| Crystal | Space group | Theory | Remark | Formation energy from the elements [eV per atom] | observed |
|---|---|---|---|---|---|
| Ga₂AlIn₂Sb₅ | R3m, #160 | r2SCAN meta-GGA | - | -0.22 | - |
| Zr₃C₂ | P3̄m1, #164 | TM | - | -0.84 | - |
| dicalcium aluminate (Ca₂Al₂O₅) | Ima2, #46 | HSE06 hybrid DFT | - | -3.13 | Ca2Al2O5 (phase not stated): formation enthalpy = -704 kcal/mol (298 K) |
| MgCaZn₃O₅ | Imm2, #44 | HSE06 hybrid DFT | - | -1.98 | - |
| BeCuAgGeSe₄ | I4̄, #82 | PET-OMat-S (machine-learned potential) | - | -0.32 | - |
| CaLaPb₆ | Fm3̄m, #225 | r2SCAN-L | doubtful: it includes the strain energy of another functional's geometry | -0.41 | - |
| Mn8CN | Fm-3m | SevenNet-l3i5 (machine-learned potential) | - | -0.05 | - |
| KRb2Sc3Te6 | Cm | DFT (PBEsol) | - | -1.24 | - |
| Cs₂Rb₂Au₂HCl | P2/m, #10 | r2SCAN meta-GGA | - | -0.75 | - |
| MgCaScIn | F4̄3m, #216 | rev-vdW-DF2 | - | -0.28 | - |
| Cu3PSe4 | I-42m | r2SCAN meta-GGA | - | -0.20 | - |
| RbLa2TlSe4 | P-6m2 | PBEsol+SOC | doubtful: it includes the strain energy of another functional's geometry | -1.56 | - |